{"formula": "α-cristobalite SiO2(101) surface with 4.9 single silanol groups per nm²", "case": "band of the antisymmetric C-H stretch of CH3 bonded to N (the lower in wavenumber of 2 such; 6 modes per cell) at the reacting site after the step O-Mo(NMe2)3* → O-MoH(NMe2)2* + MeN=CH2 (earlier: Mo(NMe2)4 binds at O-H and loses NMe2 as HNMe2), in-plane cell area of 1.6 nm²", "xc": "r2SCAN+rVV10", "remark": "such values missed their lab check in r2SCAN+rVV10; the product may have lower forms", "harmonic frequency ω of the band's lowest-frequency mode [cm^-1]": 3021, "harmonic frequency ω of the band's highest-frequency mode [cm^-1]": 3084, "ν̃_harm (E ⊥ surface) [cm^-1]": 3038, "ν̃_harm for in-plane polarised light [cm^-1]": 3062}